Computed values

amorphous SiO2 with 4.1 OH per nm², etch step (*O)3SiF + HF(g) → (*O)2SiF2 + *OH (HF breaking the Si-O back bond, with a neighbouring group of the surface as the proton's relay), at a site where one Si atom starts bonded to F at 1.58, O at 1.60, O at 1.61, O at 1.63 Å, 1.45 nm² cell | ωB97M-V//r2SCAN+rVV10 with a CCSD(T) cluster correction (remark: r2SCAN+rVV10 missed its lab check on barriers; one patch of a glass that a learned potential made; one site of one small amorphous model; the reference surface relaxed to a lower form; the surface is metastable, as it has a lower form) | activation energy from the adsorbed state: 1.02 eV | E_TS − E_separated reactants: 0.52 eV | reverse barrier: 1.85 eV
H-terminated Si(001)-(2×1) with rebonded SB steps, reaction SiH4(g) + H* → SiH3* + H2(g) (exchange with a surface group; the molecule's Si atom gives one of its own H atoms to the leaving group, and takes the surface's) at a surface Si atom that is rebonded to a step, 4.73 nm² cell | ωB97M-V//r2SCAN+rVV10 with a CCSD(T) cluster correction (remark: not checked against measurements) | activation energy from the adsorbed state: 2.48 eV | E_TS − E(separated reactants): 2.23 eV | E_a,rev (from adsorbed products): 2.43 eV | overall kinetic barrier for reaction and desorption (largest cumulative climb between any state and a later one): 2.48 eV